First-principles data

- Ti4CoCu3 [I4mm, no. 107], neutral titanium antisite on the copper site (next to 4 Co, 4 Cu and 6 Ti), 32-atom cell: AM05 DOS within ~0.4 eV of EF 0.992 states/eV per atom
- A15 V3Ir, substitutional tin on the vanadium site, 1 in 24: HSE06 DOS within ~0.4 eV of EF 0.424 states/eV per atom
- Mg7AgSi4 [Cm, no. 8], middle pair: OFR2 DOS within ~0.4 eV of EF 0.289 states/eV per atom
- orthorhombic SrCuO2, substitutional magnesium on the copper site, 1 in 8: HSE06 DOS within ~0.4 eV of EF 0.163 states/eV per atom
- YPd6Al [P4/mmm], neutral H interstitial, 32-atom cell: HSE06 DOS within ~0.4 eV of EF 0.383 states/eV per atom
- MnPtPd2 [P4/mmm], neutral Pt-on-Mn antisite, 32-atom cell: PBEsol DOS within ~0.4 eV of EF 1.052 states/eV per atom, spin polarization near the Fermi level 17.01 %, net spin magnetization integrated over the cell 30.59 μ_B, largest local magnetic moment (spin contribution) 3.888 μ_B
- IrPt2Al3 [I4/mmm, no. 139], neutral vacancy on the aluminum sublattice (next to 4 Al, 4 Ir and 4 Pt), 24-atom cell: optB88-vdW (remark: doubtful) DOS within ~0.4 eV of EF 0.229 states/eV per atom
- K3Na3Nb8P5O35 [R32], F substituting for O (site 6 of 7), 1 in 35: PBEsol DOS within ~0.4 eV of EF 0.171 states/eV per atom
- MgLa3Pt2AuIn2 [Amm2, no. 38], substitutional germanium on the indium site, 1 in 8: r²SCAN+D3(BJ)-ATM DOS within ~0.4 eV of EF 0.594 states/eV per atom
- Mg2NiAg [Fm-3m, no. 225]: HSE06 DOS within ~0.4 eV of EF 0.327 states/eV per atom
- Sr2CuS2O [Immm]: vdW-DF-C09 DOS within ~0.4 eV of EF 0.247 states/eV per atom
- Sr2Zn3InAl4 [P-4m2, no. 115], neutral indium antisite on the aluminum site (site 2 of 3), 30-atom cell: PBEsol DOS within ~0.4 eV of EF 0.321 states/eV per atom